[PBEsol] Al1 C1 La1 Y2 (P4/mmm), V_La^0, 40-atom supercell, referenced to the pure elements: defect formation energy = 3.32 eV
[PBEsol] Ga4 Rh3 (R-3m), V_Ga^0 (11-fold site), Rh-rich case, periodic cell with 28 atoms: defect formation energy = 1.21 eV